Simulation summary

Q: What does r2SCAN+rVV10 give for Mo2WO9 (space group Cmmm) (remark: doubtful: the gap is so narrow that the bands may be inverted)?
A: The CBM effective mass is 0.23 m₀.

Q: What does PBE+D3(BJ) give for a nanosheet of 2H-tin disulfide (1 layer)?
A: The CBM effective mass is 0.38 m₀.

Q: What does PBE+D3(BJ) give for a nanosheet of HfZr2Se6 (space group R-3) (3 layers) (remark: doubtful: the gap is so narrow that the bands may be inverted)?
A: The CBM effective mass is 0.34 m₀.

Q: What does PBEsol give for Be2Zn4Te3Se3 (space group Cm)?
A: The CBM effective mass is 0.15 m₀.

Task: estimate the r2SCAN+D4 result for a nanosheet of In3Ga5Se8.
Answer: CBM effective mass 0.20 m₀

Q: What does WC give for SrCa2AsBr3 (space group P4/mmm)?
A: The CBM effective mass is 0.41 m₀.

Task: estimate the vdW-DF-cx result for a nanosheet of In2SeS (space group Cm) (1 layer).
Answer: CBM effective mass 0.21 m₀

Task: estimate the LDA result for a nanosheet of ZrSnSSe3 (space group Cm) (1 layer).
Answer: CBM effective mass 0.55 m₀

Task: estimate the r2SCAN+D4 result for a sheet of InGaS2 (space group P63mc) (2 layers).
Answer: CBM effective mass 0.22 m₀

Task: estimate the LDA result for a nanosheet of Mo2S2SeTe (space group Cm) (2 layers) (remark: doubtful).
Answer: CBM effective mass 1.11 m₀

Q: What does non-SCC DFTB+LJ (tight binding) give for a nanosheet of rhombohedral molybdenum disulfide (1 layer)?
A: The CBM effective mass is 0.61 m₀.

Task: estimate the r²SCAN result for CsAuI2Cl (space group I4/mmm).
Answer: CBM effective mass 0.14 m₀

Q: What does PBE give for α-germanium nitride?
A: The CBM effective mass is 0.27 m₀.

Task: estimate the mBJ result for Cd2TiSnO6 (space group R3) (remark: doubtful).
Answer: CBM effective mass 0.60 m₀

Q: What does PBE give for WSSe (space group Cm) (remark: doubtful)?
A: The CBM effective mass is 0.50 m₀.

Task: estimate the PBE result for MgSn2Pb2Se3Te2 (space group Cm).
Answer: CBM effective mass 0.24 m₀